{"formula": "gas-phase dissociative ionization e⁻ + La(iPrCp)3 → La(iPrCp)2⁺ (rearranged) + iPrCp + 2 e⁻", "xc": "B2GP-PLYP-D3(BJ)//ωB97X-D3(BJ)", "remark": "not checked against measurements", "thermodynamic threshold energy at 0 K [eV]": 8.61}
{"formula": "zincblende aluminum phosphide", "sg": "F-43m, cubic", "case": "C_i", "xc": "HSE06 hybrid DFT", "remark": "a lower state may be missing; a charge may not be stable; this method missed its lab check", "charge-state transition level (+/2+) referenced to the VBM [eV]": 0.21, "charge-state transition level (+/2+) under the CBM [eV]": 2.07, "charge-state transition level (2−/−) referenced to the VBM [eV]": 2.17, "charge-state transition level (2−/−) under the CBM [eV]": 0.12}
{"formula": "amorphous Al2O3 with 7.2 OH/nm²", "case": "MoO2Cl2 adsorbed on a full inhibitor layer of tris(dimethylamino)(methyl)silane (bound by SiMe(NMe2)3 + H* → SiC5H15N2* + C2H7N; 1.8 per nm²), 1.11 nm² cell", "xc": "transition-state theory on r²SCAN+rVV10", "remark": "not checked against measurements; one patch of a glass that a learned potential made; the slab has a lower form; with estimated vibrations", "molecular desorption activation energy from the local Arrhenius slope at 400 °C [eV]": 1.23, "log10 of the frequency factor for molecular desorption in s⁻¹ at 400 °C": 18.0, "decadic logarithm of the molecular desorption rate constant in s⁻¹ at 250 °C": 6.1, "decadic logarithm of the molecular desorption rate constant in s⁻¹ at 400 °C": 8.8, "decadic logarithm of the molecular desorption rate constant in s⁻¹ at 550 °C": 10.5}
{"formula": "gaseous ZrCl(NMe2)", "case": "name: chloro(dimethylamido)zirconium", "xc": "B2GP-PLYP-D3(BJ)//ωB97X-D3(BJ)", "remark": "not checked against measurements", "anion vertical detachment energy [eV]": 0.86}
{"formula": "gas-phase reaction Si(CH3)3(NHSi(CH3)3) + cyclo[CH2SiH2CH2SiH2] → Si(CH3)3(CH2SiH2CH2SiH2NHSi(CH3)3)", "case": "second reactant: a molecular model of a carbosilane ring of two Si; surface modeled: a low-k organosilicate", "xc": "PBE0-D3(BJ)//ωB97X-D3(BJ)", "remark": "not checked against measurements", "molar reaction enthalpy Δ_rH at T = 298 K [kJ/mol]": -93.8}
{"formula": "SiClCH2CHCH2* decomposition to CH2CHCH2* + SiCl* on an Si-terminated PtSi(011) slab with axes labelled so that b < a < c", "xc": "optB88-vdW//rev-vdW-DF2", "remark": "not checked against measurements", "surface reaction energy ΔE, each adsorbate in its own cell [eV]": 0.34}
{"formula": "amorphous phase of In-Ga-Zn-O with 4:2:3 cation stoichiometry", "case": "O atom (bonded to 3 In and 1 Zn; 3.35 Å from the defect) at interstitial H (charge -1; as a hydroxyl; nearest metals In at 2.6 Å, In at 2.8 Å, Zn at 2.8 Å, In at 2.9 Å and Zn at 3.0 Å)", "xc": "r2SCAN meta-GGA", "remark": "not checked against measurements; a learned potential made the glass; it may ionize in a larger cell; metals trap two of the electrons, and in HSE06 such forms are almost never as stable as charge +1; without the cell's charged background, about 0.2 eV higher per unit of positive charge; with the core hole its sign may differ", "initial-state O 1s core-level binding energy shift relative to the O average in the defect-free film [eV]": 0.24, "O 1s BE shift (initial state only, same atom, defective minus pristine) [eV]": -0.02}
{"formula": "amorphous SiO2 with 4.1 OH/nm²", "case": "Mo(CO)6 adsorbed on a full inhibitor layer of benzotriazole (bound by benzotriazole + OH* → C6H4N3* + H2O; 2.1 per nm²), less one molecule per cell,, 1.45 nm² cell, gas at 10 Pa", "xc": "transition-state theory on ωB97M-V//r²SCAN+rVV10", "remark": "not checked against measurements; one patch of a glass that a learned potential made; the reference layer relaxed to a lower form; the slab has a lower form; with estimated vibrations", "log10 θ_mol,eq (fractional, non-reactive) at 250 °C": -7.3}
{"formula": "an isolated pair of neutral K and Mo atoms", "case": "lowest electronic state found, the interaction energy over the bare nuclei's repulsion", "xc": "scalar-relativistic r²SCAN", "remark": "not checked against measurements", "screening function at an interatomic distance of 1.2 Å": 0.00572, "screening function at an interatomic distance of 1.3 Å": 0.00420, "screening function at an interatomic distance of 1.4 Å": 0.00310, "screening function at an interatomic distance of 1.5 Å": 0.00228, "screening function at an interatomic distance of 1.6 Å": 0.00167, "screening function at an interatomic distance of 1.8 Å": 0.000947}
{"formula": "Ge (germanium)", "case": "Ga_i, in the lowest form on its migration path", "xc": "r2SCAN meta-GGA", "remark": "this method missed its lab check", "elastic dipole P at charge +1, Fermi level at the valence band maximum, with P_ij = P δ_ij (positive for expansion of the host) [eV]": 10.1}
{"formula": "bixbyite indium(III) oxide", "case": "Ta_i", "xc": "r2SCAN meta-GGA", "remark": "this charge state isn't settled", "tantalum Bader net charge at a total defect charge of +5 [e]": 2.91}
{"formula": "bare Mo(110)", "case": "C atom (bonded to H and 2 C, and to 3 Mo of the surface; one of 2 alike) of intact adsorbed (benzene)(1,3-cyclohexadiene)ruthenium, coverage 0.89 per nm²", "xc": "RPBE ΔSCF on r²SCAN+rVV10 geometries", "remark": "its lab check passed, but had no case like this; partly dissociated, with a bond stretched by over 18%", "BE(C 1s) relative to the Fermi edge with single-line experimental calibration [eV]": 284.47}
{"formula": "intermetallic Y5Ni2Bi", "sg": "I4/mcm, tetragonal", "case": "r2SCAN structure", "xc": "r²SCAN + Boltzmann transport with a constant mean free path", "remark": "this method missed its lab check; the bands' parts of the mean Hall coefficient nearly cancel, so unequal scattering could change even its sign", "Hall carrier concentration n_H at 295 K (from the magnitude of the mean R_H) [×10²² cm⁻³]": 5.23, "carrier Hall mobility normalised to a mean free path of 1 nm at 295 K [cm²/Vs]": 0.395}
{"formula": "MoF6 on clean CoSi2(111) with a Si-Co-Si trilayer termination", "case": "coverage 0.91 per nm², intact", "xc": "r²SCAN+rVV10", "remark": "partly dissociated, with a bond stretched by over 18%; distant slab atoms move, so it may depend on the cell's size; at best metastable, as a reacted form is lower in r2SCAN+rVV10", "net Bader charge of the adsorbate [e]": -2.00, "work function change upon adsorption [eV]": 0.51, "unsigned net spin moment of the adsorbate by Hirshfeld population analysis [Bohr magnetons]": 2.11}
{"formula": "Ruddlesden-Popper Ba2HfO4", "case": "(001) film at +2% biaxial strain, space group P42/ncm", "xc": "DFT (PBEsol)", "remark": "not checked against measurements; functionals give different space groups", "min. optical phonon freq. at Γ (28 atoms/cell, no NAC) [cm⁻¹]": 40, "max. optical phonon freq. at Γ (28-atom cell, no NAC) [cm⁻¹]": 734}
{"formula": "hexagonal cadmium selenide", "case": "Al_Cd, with the pure elements as reservoirs", "xc": "rev-vdW-DF2 with HSE06 band edges", "remark": "not checked against measurements", "defect formation enthalpy with the Fermi energy at midgap [eV]": -1.14, "energetically most favorable charge state, Fermi level halfway between VBM and CBM [e]": 1}
{"formula": "the 180° domain wall on (100) in polar orthorhombic (Pca21) HfO2", "case": "with the tetragonal pattern kept and the polar layers shifted by half a cell, at -2% biaxial strain across the polar axis", "xc": "LDA on r²SCAN+rVV10 geometries", "remark": "not checked against measurements", "domain wall energy [mJ/m²]": 610.4, "domain-wall migration barrier for a one-step shift of the whole wall, with O staying in its cation tetrahedron [mJ/m²]": 2.7}
{"formula": "gas-phase reaction Ru(iPr-amd)3 + H2O → Ru(OH)(iPr-amd)2 + HiPr-amd", "case": "iPr-amd: N,N'-diisopropylacetamidinato", "xc": "r²SCAN-D4//PBE0-D3(BJ)", "remark": "not checked against measurements; the saddle lies below the separated products; the barrier from the reactants' complex may be much higher", "enthalpy of activation at 298 K (one step, relative to separated reactants) [kJ/mol]": 50.0}
{"formula": "Si(110):Cl", "case": "reaction GeH4(g) + Cl* → GeH3* + HCl(g) (exchange with a surface group; the two bonds swap partners) at a surface Si atom, 1.25 nm² cell", "xc": "RPBE//r²SCAN+rVV10", "remark": "not checked against measurements; includes a rearrangement after desorption; includes the strain of a crowded layer", "energy required to desorb the gaseous product [eV]": -3.17}
{"formula": "gas-phase reaction Se(OEt)2 → Se(OEt) + OEt", "xc": "a collision-limit estimate on PBE0-D3(BJ)", "remark": "not checked against measurements", "log10 of the upper limit to the high-pressure-limit rate constant (s⁻¹) at 200 °C": -4.6, "log10 of the upper limit to the high-pressure-limit rate constant (s⁻¹) at 300 °C": -0.3, "log10 of the upper limit to the high-pressure-limit rate constant (s⁻¹) at 400 °C": 2.8}
{"formula": "gas-phase reaction NbCl4(NHtBu) → NbCl4 + NHtBu", "xc": "a collision-limit estimate on r²SCAN-D4//PBE0-D3(BJ)", "remark": "not checked against measurements", "log10 of the upper limit to the high-pressure-limit rate constant (s⁻¹) at 200 °C": -8.4, "log10 of the upper limit to the high-pressure-limit rate constant (s⁻¹) at 300 °C": -3.4, "log10 of the upper limit to the high-pressure-limit rate constant (s⁻¹) at 400 °C": 0.0}
{"formula": "Pca2₁ HfO2 with 6.25% B on cation sites, compensated by vacancies on 1.56% of O sites", "case": "stress-free, one quasi-random Hf30B2O63 cell, single domain, axis 1 the long one and 3 along the polarization as counted from fluorite", "xc": "HSE06 hybrid DFT", "remark": "not checked against measurements", "piezoelectric coefficient e33 [C m⁻²]": -1.18, "piezoelectric coefficient e31 [C m⁻²]": -1.70, "piezoelectric coefficient e32 [C m⁻²]": -1.33, "piezoelectric coefficient e15 [C m⁻²]": -0.18, "piezoelectric coefficient e24 [C m⁻²]": 0.39}
{"formula": "ordered Hf0.5Zr0.5O2", "sg": "Pc, monoclinic", "case": "Fe_Hf, polar orthorhombic phase, Hf and Zr in alternate (001) planes, charge -1, spin 5/2, about C1 symmetry, nucleus: O with 2 Zr at 2.10 to 2.23 Å, 1 Fe at 2.17 Å and 1 Hf at 2.24 Å, 2.17 Å from the atom with the most spin", "xc": "DD-PBE0 on HSE06 geometries", "¹⁷O isotropic hyperfine coupling constant [MHz]": -8.57, "anisotropic ¹⁷O hyperfine coupling constant b (A∥ = a + 2b) [MHz]": -2.73, "¹⁷O nuclear quadrupole coupling e²Qq/h [MHz]": -1.71, "local spin population from Voronoi analysis [electrons]": 0.085}
{"formula": "WC", "sg": "P-6m2", "case": "free-standing 2.41 nm thick (0001) film, 17 atomic layers, both faces W-terminated, 300 K, current along [1-100]", "xc": "r2SCAN meta-GGA", "remark": "not checked against measurements", "ballistic electrical conductance per unit width with a rigid -0.2 eV shift of the Fermi level [G₀/nm]": 12.4, "ballistic electrical conductance per unit width with a rigid -0.1 eV shift of the Fermi level [G₀/nm]": 10.9, "ballistic electrical conductance per unit width with a rigid +0.1 eV shift of the Fermi level [G₀/nm]": 8.46, "ballistic electrical conductance per unit width with a rigid +0.2 eV shift of the Fermi level [G₀/nm]": 7.67}